Computed values

4H-SiC:V (P63mc, [V] = 3.0×10²¹ cm⁻³, 6.25% of Si sites), periodic array of neutral dopants, site beside 4 C (quasi-cubic), at the undoped r2SCAN lattice, no spin-orbit coupling | LAK on r2SCAN geometries (remark: not checked against measurements) | theoretical mean energy of the majority-spin V d level in the gap relative to the VBM 1.71 eV | theoretical E<sub>min</sub>(V d, majority spin, gap) − E<sub>VBM</sub> 1.50 eV | theoretical top of the majority-spin V d impurity band in the band gap, measured from the valence band maximum 2.01 eV | occupancy of the majority-spin V d-like gap state 50 % | localization on V of the majority-spin V d level in the gap 84 %